formula; symmetry; case; theory; remark; result
Si-Si bond cleavage in SiH2(SiH3)-SiH3 (a cluster model of silicon) by HF in aqueous solution; -; 4 additional explicit water molecules, 1 M etchant, direct pathway without adduct formation; ωB97M-V/C-PCM//B3LYP-D4; this method missed its lab check; "relative Gibbs energy of the pre-reactive complex (25 °C, separated reactants as zero) 37.8 kJ mol⁻¹; Gibbs free energy of the transition state (Si–F formation, Si–Si cleavage and 3 H transfers) relative to the separated reactants at 25 °C 117.6 kJ mol⁻¹; free energy of the product complex with respect to the isolated reactants at 25 °C -42.9 kJ mol⁻¹"
polar orthorhombic (Pca21) Hf0.5Zr0.5O2 with Mg on 6.25% of the cation sites and W on 6.25% of the cation sites; -; stress-free, one quasi-random Hf14Zr14Mg2W2O64 cell; hybrid DFT (HSE06); not checked against measurements; calculated E_gap (counting any defect levels) 4.14 eV
surface reaction Al(CH2CHCH2)(CH3)_ads → Al(CH3)_ads + CH2CHCH2_ads on NiAl(100), Al termination; -; -; rev-vdW-DF2; -; "dTS(Al-C), breaking bond 2.44 angstrom; ν_imag of the transition state (magnitude, slab frozen) 96 1/cm; ZPE(TS) − ZPE(reactant state) -0.02 eV"
pristine am-Al2O3 surface; -; "surface Al atom (bonded to 3 O, and to F of the adsorbate; 0.2 Å below the adsorbate-free surface's top heavy atom) beside reacted WF6 (split into F5W (on Al and O) and F (on Al)), adsorbed at a surface density of 0.90 × 10¹⁴ per cm²"; r2SCAN+rVV10; "one small patch, and a learned potential made the glass; other products may be lower"; "shortest Al–O bond length 1.66 angstrom; longest Al–O bond length 1.77 angstrom; surface–adsorbate Al–F bond length 1.78 angstrom"
Si-O bond scission in Si(CH3)2(OH)-OSi(OH)3 (low-k OSG cluster model) by aqueous HF in the presence of HCl; -; extra explicit H2O: 3, etchant: 1 mol/L, preassociated, mechanism: associative; ωB97M-V/SMD//B3LYP-D4; this method missed its lab check; "electronic energy of the reactant complex relative to the isolated reactants -71.2 kJ mol⁻¹; electronic energy change from the isolated reactants to the first TS (silicon–fluorine bond formation and 2 hydrogen transfers) -32.7 kJ mol⁻¹; Eel(adduct intermediate) − Eel(separated reactants) -45.0 kJ mol⁻¹; electronic energy of TS2 (Si–O bond cleavage and 2 H transfers) relative to separated reactants -12.4 kJ mol⁻¹; E_elec(PC) rel. to isolated reactants -81.3 kJ mol⁻¹"
the reactant complex of the gas-phase ligand exchange WH2Cp2 + Al(C2H5)3 → WH(C2H5)Cp2 + AlH(C2H5)2; -; singlet; ωB97M-V//ωB97X-D3(BJ); not checked against measurements; H − H(separated reactants) at 298 K -83.5 kJ mol⁻¹
SiHCl3* ⟶ SiHCl2* + Cl* on a 7.9 nm⁻² Cl-precovered, Si-terminated TaSi2(10-12) surface; -; lateral cell area: 1.53 nm²; harmonic transition-state theory on optB88-vdW//rev-vdW-DF2; "the same calculation in rev-vdW-DF2 missed its lab check on clean surfaces' barriers; the surface itself rearranges; the layer rearranges into a lower form than its reference; the layer has a lower arrangement that the search missed; counts from the reactant's rearranged layer; the top may be too high, as its layer is in a higher form than the reactant's; may include a further rebuilding of the surface; may be too fast, as any rise to the separated fragments isn't counted"; "log10 of the forward rate constant in s⁻¹ at 200 °C -7.3; log10 of the forward rate constant in s⁻¹ at 300 °C -4.0; log10 of the forward rate constant in s⁻¹ at 400 °C -1.7"
SiICH2CHCH2(ads) → CH2CHCH2(ads) + SiI(ads) on mixed-terminated (Co/Si) CoSi2(110); -; -; rev-vdW-DF2; "not checked against measurements; the surface itself rearranges"; surface reaction energy ΔE, each adsorbate in its own cell 0.02 eV
Cl/Si(001)-(2×1) (fully covered apart from the reacting sites); -; band of the Se-H stretch of weakly hydrogen-bonded SeH bonded to Si (one mode per cell) at the reacting site after the step H2Se(g) → SeH* + H* (at the two atoms of one dimer (bare Si and bare Si)), A_cell = 2.4 nm²; DFT-PBEsol; the product may have lower forms; vibrational frequency in the harmonic approximation 2265 1/cm
amorphous indium gallium zinc oxide with an atomic ratio of In:Ga:Zn = 1:1:2; -; O atom (neighbours Zn at 1.91 Å (which has 4 O), Zn at 1.93 Å (4 O), In at 2.06 Å (5 O)), quenched sample no. 7, free of defects, convolved with a 1 eV broadening function, energies calibrated on the observed peak of ZnO; r2SCAN with half a core hole; "such values missed their lab check; a learned potential made the glass"; "O K-edge absorption onset at a cross section of 0.25 Mb 531.26 eV; O K-edge XAS centroid (528–548 eV) 538.78 eV; oxygen K-edge absorption peak energy (1st of 4 peaks) 534.5 eV; O K-edge NEXAFS peak energy (2nd peak out of 4) 537.7 eV; O K-edge XAS peak energy E_peak (3rd of 4) 541.1 eV; location of the 4th of 4 maxima in the O K-edge absorption cross-section 546.8 eV"
magnesium-doped HfO2 in the polar Pca2_1 phase, Mg on 6.25% of cation sites with compensating V_O on 3.12% of O sites; -; (111) epitaxial film, biaxial strain of 0%, alloy modelled by one Hf30Mg2O62 SQS, spatially uniform switching by oxygen transit through the metal planes, via Pbcm; HSE06 on r2SCAN+rVV10 geometries; not checked against measurements; activation barrier for ferroelectric switching 192.6 meV per formula unit
RuH(PF3)2* → Ru(PF3)2* + H* on Al/Ru-terminated RuAl(110); -; -; harmonic transition-state theory on RPBE//rev-vdW-DF2; "a pose with a barely broken bond is lower; the saddle has no imaginary mode on a rigid slab"; base-10 logarithm of the per-site reverse rate constant in s⁻¹ at 300 °C and unit coverages 9.8
rock salt-type ZnO:Li,Ga (25% Li, 25% Ga, relative to all cations); -; zero pressure, one Zn24Li12Ga12O48 SQS; DFT-PBEsol; not checked against measurements; a-axis lattice constant 4.209 angstrom
amorphous indium-gallium oxide (2:1 In:Ga); -; "In atom (neighbours O at 2.11, 2.12, 2.14 and 2.36 Å; H at 1.78 Å; nearest metal Ga at 3.04 Å; 1.78 Å from the defect) at interstitial H (charge -1; as H on metal; nearest metals In at 1.8 Å, In at 2.0 Å, Ga at 2.4 Å, Ga at 3.3 Å and Ga at 3.6 Å)"; LAK on r2SCAN geometries; "such values missed their lab check, which had only other elements; a learned potential made the glass; usually not the lowest form at this charge"; "¹¹⁵In NMR quadrupolar coupling parameter C_Q -214 MHz; EFG tensor asymmetry 0.61"
amorphous indium-zinc oxide (5:1 In:Zn); -; O atom (neighbours Zn at 2.01 Å (which has 4 O), In at 2.09 Å (6 O), In at 2.13 Å (6 O), In at 2.35 Å (6 O)), quenched sample no. 1, free of defects, convolved with a 1 eV broadening function, energies calibrated on the observed peak of ZnO; r2SCAN with a full core hole; "such values missed their lab check; a learned potential made the glass"; "O K-edge absorption onset at a cross section of 0.25 Mb 531.91 eV; O K-edge XAS centroid (528–548 eV) 538.11 eV; oxygen K-edge absorption peak energy (1st of 2 peaks) 533.4 eV; O K-edge NEXAFS peak energy (2nd peak out of 2) 538.3 eV"
2H-WS2; P63/mmc, #194; tungsten-site tantalum paired with a tungsten vacancy defect (Ta_{W}–Vac_{W}), 2H polytype, at the measured lattice, charge -1, atom: Ta with 6 S at 2.40 to 2.46 Å and 1 W at 3.05 Å, part of the defect; PBEsol ΔSCF on r2SCAN geometries; "such values missed their lab check, which had only other elements; the frozen core may make Ta's shifts 10 to 20% too large"; Ta 4f core-level binding energy shift relative to substitutional Ta on the W site in charge state -1 0.31 eV
reaction iPr-dad* + O* → CH3CH(CH3)NCHCHNC(CH3)CH3* + OH* on Ni(111); -; iPr-dad: 1,4-diisopropyl-1,4-diazabutadiene; harmonic transition-state theory on rev-vdW-DF2; this method missed its lab check on barriers; "log10 of the site-normalized forward rate constant in s⁻¹ at unit coverages, 200 °C 3.9; log10 of the site-normalized forward rate constant in s⁻¹ at unit coverages, 300 °C 5.6; log10 of the site-normalized forward rate constant in s⁻¹ at unit coverages, 400 °C 6.8; base-10 logarithm of the per-site reverse rate constant in s⁻¹ at 300 °C and unit coverages 4.6"
gas-phase reaction NiCl2 + CH3SH → Ni(CH3S)Cl + HCl; -; -; collision-limit rate theory on PBE0-D3(BJ)//ωB97X-D3(BJ); "the same calculation in ωB97M-V missed its lab check on rates; no saddle was found, and the real rate may be far lower"; "log10 of an upper limit on the rate constant (cm³ molecule⁻¹ s⁻¹) at 100 °C in the high-pressure limit -12.8; log10 of an upper limit on the rate constant (cm³ molecule⁻¹ s⁻¹) at 200 °C in the high-pressure limit -12.0; log10 of an upper limit on the rate constant (cm³ molecule⁻¹ s⁻¹) at 300 °C in the high-pressure limit -11.4; log10 of an upper limit on the rate constant (cm³ molecule⁻¹ s⁻¹) at 400 °C in the high-pressure limit -11.1"
the gas-phase dissociative electron attachment e⁻ + ScCl2(NEt2) → ScCl2⁻ + NEt2; -; -; ωB97M-V//ωB97X-D3(BJ); "not checked against measurements; unsure, as CCSD(T) disagrees"; Eth (thermochemical, 0 K) 2.24 eV
α-cristobalite SiO2(101) with 4.9 single silanols per nm²; -; "band of the antisymmetric C-H stretch of CH3 bonded to N (the 2nd highest in wavenumber of 3 such; 3 modes per cell) at the reacting site after the step Hf-O-H* + SiH(NMe2)3 → Hf-O-SiH(NMe2)2* + HNMe2 (earlier: HfCl4 binds at O-H and loses Cl as HCl, then H2O replaces the grafted group's Cl with OH, releasing HCl (three times)), 1.6 nm² cell"; DFT-PBEsol; "such values missed their lab check in r2SCAN+rVV10; the product may have lower forms"; harmonic freq. (intensity-weighted avg.) 2983 1/cm
bare Ru(0001); -; band of the scissor of CH2 bonded to C and three Ru (2 modes per cell) at the reacting site after the step ZnEt* → Zn* + Et* (earlier: ZnEt2 dissociates at its bond to Et), 1.0 nm² cell; r2SCAN+rVV10; "such values missed their lab check in r2SCAN+rVV10; the product may have lower forms"; "harmonic freq. (intensity-weighted avg.) 1196 1/cm; harmonic frequency of the deuterated isotopologue (D replacing H) 837 1/cm"
the reaction 3/2 Pt(s) + O2(g) → 1/2 Pt3O4(s); -; -; RPBE//rev-vdW-DF2; not checked against measurements; "ΔE_rxn (electronic) -1.02 eV; Gibbs free energy of reaction at 200 °C and 1 bar partial pressure of each gas -0.08 eV; Gibbs free energy of reaction at 300 °C and 1 bar partial pressure of each gas 0.11 eV; Gibbs free energy of reaction at 400 °C and 1 bar partial pressure of each gas 0.29 eV"
two-layer PtSSe on ZrS2 heterostructure in the AbC BaC stacking, with Se-Pt-S sequence from the bottom in the top layer; -; atomic planes listed from the bottom, A/B/C for anions, layers strained to share one in-plane unit cell; HSE06 on r2SCAN+rVV10 geometries; not checked against measurements; calculated E_gap 0.94 eV
β-Si3N4; P63/m, #176; silicon-site carbon paired with a nitrogen vacancy defect (C_{Si}–Vac_{N}), N site surrounded by 3 Si atoms averaging 1.73 Å away, m_tot(q = 0) = 1 μB, m_tot(q = -1) = 0 μB, q = -1 not in its ground-state configuration; HISS; this method missed its lab check; "acceptor ionization energy (0/-1) 4.74 eV; (0/-1) charge transition level below the CBM 1.89 eV"